| crystal | space group | system | method | remark | result |
|---|---|---|---|---|---|
| Si(111) with one Cl bonded to every outermost Si atom | - | etch step (*Si)2SiCl2 → the surface without it + SiCl2(g) (SiCl2 leaving; once the site has reacted with 1 HCl), A = 1.15 nm² per surface cell | rev-vdW-DF2//r²SCAN+rVV10 | not checked against measurements; includes the strain of a crowded layer | reaction energy (to the adsorbed products, before desorption) 1.30 eV |
| an adlayer of NH3 on Mo(111) | - | 1.2 nm² cell | rev-vdW-DF2 | at best metastable in rev-vdW-DF2 | work function (10.0 per nm²) 2.39 eV; mean Bader charge per adsorbate (10.0 per nm²) -0.12 e |
| amorphous SiO2 bearing 4.1 OH groups per square nanometer | - | C atom (in CH3In; bonded to 3 H and In) of the adsorbed product of the step O-H* + O-InMe2* → (O)2InMe* + CH4 (earlier: InMe3 binds at O-H and loses Me as CH4), adsorbate coverage of 0.69 per nm² | PBEsol ΔSCF on r²SCAN+rVV10 geometries | its lab check passed, but had no case like this; one small patch, and a learned potential made the glass; the surface is metastable, as it has a lower form; the product may have lower forms | core-level C 1s binding energy (from the vacuum level of the adsorbate-free surface, calibrated to one measured line) 290.59 eV |
| the aqueous cleavage of the Si-N bond of Si(NH2)3-NHBH2 (a cluster model of SiBN) by HF | - | 3 further explicit waters, etchant at 1 mol/L, associative path | LC-ωPBE-D3(BJ)/SMD//B3LYP-D4 | this method missed its lab check; probably overstates the barrier, as another protonated group would leave first; ωB97M-V's Si-N barriers are far below those from measured etch rates | Gibbs energy barrier at 25 °C (largest rise from the reactants or any minimum reached first, even off the path) 95.9 kJ/mol; log10 of the Eyring rate per bond in s⁻¹ (25 °C, 1 mol/L of etchant) -4.0 |
| amorphous Ga-Zn oxide (Ga:Zn = 1:2) | - | O atom (bonded to 4 Zn; 3.88 Å from the defect) at interstitial H (charge +1; as a hydroxyl; nearest metals Ga at 2.4 Å, Zn at 2.5 Å, Zn at 2.5 Å, Zn at 2.6 Å and Zn at 2.8 Å) | r²SCAN | such values missed their lab check; a learned potential made the glass; includes a lasting rearrangement of the glass | quadrupole coupling C_Q of ¹⁷O -1.92 MHz; field-gradient asymmetry η 0.19 |
| the gas-phase dissociation NbO(OMe) → Nb(OMe) + O | - | - | r²SCAN-D4//ωB97X-D3(BJ) | not checked against measurements | bond dissociation energy at 0 K 7.53 eV |
| Ru | P63/mmc, #194 | Re at an Ru lattice site, (0001)⟨11-20⟩ edge dislocation,, b = 1/3⟨11-20⟩, line direction ⟨1-100⟩, slip plane (0001), one defect per 9.3 Å of dislocation line | RPBE on PBEsol geometries | the same calculation in r2SCAN missed its lab check in other metals | binding energy to the dislocation (positive if they attract) 0.11 eV |
| gaseous ZrCl2(NMe2) | - | name: dichloro(dimethylamido)zirconium | CCSD(T)//ωB97X-D3(BJ) | not checked against measurements | vertical ionization energy 6.91 eV; adiabatic ionization energy 6.81 eV; vertical electron affinity 0.83 eV; adiabatic electron affinity 0.91 eV; anion vertical detachment energy 0.95 eV |
| AlHCl* → AlH* + Cl* on Al/Co-terminated CoAl(110) | - | - | optB88-vdW//rev-vdW-DF2 | this method puts whole depositions too far uphill | reaction energy (each species adsorbed separately) 0.59 eV |
| NF3 on an initially clean (110) surface of RuAl | - | not dissociated, surface concentration 1.00E14 cm-2 | r²SCAN+rVV10 | at best metastable, as a reacted form is lower in r2SCAN+rVV10 | shortest bond from adsorbate N to surface Ru 2.01 Å; largest change in F-N bond length on adsorption 0.070 Å |
| dissociation of adsorbed SiFI2 into SiFI* and I* on Si-terminated t-WSi2(112) (tetragonal) | - | - | rev-vdW-DF2 | not checked against measurements; the surface itself rearranges | reaction energy (each species adsorbed separately) -0.34 eV |
| the reactant complex of the gas-phase oxidative addition Mo(CO)5 + HCl → MoHCl(CO)5 | - | singlet | ωB97X-D3(BJ) | - | Cl-H distance (bond that the reaction breaks) 1.28 Å; Cl-H Mayer bond order (bond that the reaction breaks) 0.95; Mo-Cl distance (bond that the reaction forms) 2.65 Å; Mo-Cl Mayer bond order (bond that the reaction forms) 0.34; Mo-H distance (bond that the reaction forms) 3.21 Å; Mo-H Mayer bond order (bond that the reaction forms) 0.00 |
| the gas-phase dissociation TaCl3(OiPr)⁺ → TaCl2(OiPr)⁺ + Cl | - | - | ωB97M-V//ωB97X-D3(BJ) | not checked against measurements | dissociation energy at 0 K 4.71 eV |
| wurtzite GaN | P63mc, #186 | defect pair of lithium substituting for gallium and calcium substituting for gallium, charge -2, Cs symmetry, local vibrational mode: the 3rd highest of 5 found about its light atoms, in a phonon gap | r²SCAN | its lab check passed, but had no case like this; the defect has a further local mode, which wasn't calculated; further local modes may be missing | isotope shift of the harmonic wavenumber (⁶Li in place of ⁷Li at the defect's Li) 6.6 cm-1 |
| fragmentation of gaseous RuCl(CO)4⁺ to Ru(CO)4⁺ and a neutral Cl atom | - | - | ωB97M-V//ωB97X-D3(BJ) | not checked against measurements | dissociation energy at 0 K 2.57 eV |
| Re(0001) with 3.8×10¹⁴ cm⁻² F adsorbed on the terrace | - | etch step *ReF5 + *F → ReF6(g) (the Re is an adatom, and takes F from the terrace), A = 1.05 nm² per surface cell | RPBE//r²SCAN+rVV10 | not checked against measurements; a higher saddle may lie on the way; the open-shell product is less sure | overall barrier (largest rise from any state to a later one, desorption included) 1.10 eV |
| a-In–Ga–Zn–O with cation ratio In:Ga:Zn = 1:3:2 | - | In atom (bonded to 5 O; 2.48 Å from the defect) at an O vacancy (charge 0; the missing O was bonded to 2 In, 1 Ga and 1 Zn; nearest metals In at 1.4 Å, Ga at 1.6 Å, In at 2.5 Å, Zn at 2.6 Å and Ga at 3.7 Å) | LAK on r²SCAN geometries | such values missed their lab check, which had only other elements; a learned potential made the glass | quadrupole coupling C_Q of ¹¹⁵In 402 MHz |
| HF/H3O⁺ pathway for Si–N cleavage of the SiO_xN_y model cluster Si(NHSiH3)(OSiH3)(OH)-NHSiH3 in water | - | reactants plus 3 explicit H2O, preformed etchant complex conc. 1 M, associative mechanism | ωB97M-V/C-PCM//B3LYP-D4 | this method missed its lab check | Gibbs energy of the product complex relative to the separated reactants (25 °C) -80.5 kJ/mol |
| low-density a-InGaZnO4 model with ρ = 5.53 g·cm⁻³ | - | Ga atom (bonded to 4 O at 1.82 to 1.86 Å), pristine structure from quench run 6 | HSE06 on r²SCAN geometries | such values missed their lab check; a learned potential made the glass | quadrupole coupling C_Q of ⁷¹Ga 11.6 MHz |
| baddeleyite-type HfO2 | - | nitrogen substituting for oxygen, charge +2, spin 1/2, on the O site with 3 Hf at a mean 2.08 Å, about C1 symmetry, nucleus: O with 1 N at 1.39 Å and 3 Hf at 2.26 to 2.28 Å, 1.39 Å from the atom with the most spin | HSE | - | isotropic ¹⁷O hyperfine coupling a -12.8 MHz; axial ¹⁷O hyperfine coupling b (A∥ = a + 2b) -21.4 MHz; quadrupole coupling eQVzz/h of ¹⁷O -11.7 MHz; field-gradient asymmetry η 0.48; net spin on the atom (in its Voronoi cell) 0.113 electrons; net s spin on the atom (in its PAW sphere) 0.002 electrons |
| the gas-phase dissociative ionization e⁻ + Sb(CF3)Cl2 → SbCl2⁺ + CF3 + 2 e⁻ | - | - | ωB97M-V//ωB97X-D3(BJ) | not checked against measurements | thermochemical threshold energy at 0 K 10.64 eV |
| reaction Ti(N(CH3)2)4* + H* → Ti(N(CH3)2)3* + HN(CH3)2* on Si-terminated TiSi(210) (axes b < c < a) | - | - | harmonic transition-state theory on rev-vdW-DF2 | this method missed its lab check on barriers | log10 of the forward rate constant in s⁻¹ (200 °C, per site at unit coverages) 6.4; log10 of the forward rate constant in s⁻¹ (300 °C, per site at unit coverages) 7.6; log10 of the forward rate constant in s⁻¹ (400 °C, per site at unit coverages) 8.5; log10 of the backward rate constant in s⁻¹ (300 °C, per site at unit coverages) -2.0 |
| a-In–Ga–Zn–O with cation ratio In:Ga:Zn = 1:1:2 | - | In atom (bonded to 5 O at 2.06 to 2.22 Å), pristine structure from quench run 4 | r²SCAN with semicore states | such values missed their lab check, which had only other elements; a learned potential made the glass | quadrupole coupling C_Q of ¹¹⁵In -286 MHz |
| reaction Ru(cyclo[CCHCHCHCH])(Cp)* → Ru(Cp)* + cyclo[CCHCHCHCH]* on Ru/Si-terminated CsCl-type RuSi(110) | - | - | RPBE//rev-vdW-DF2 | this method puts whole depositions too far uphill | reaction energy (each species adsorbed separately) 0.26 eV |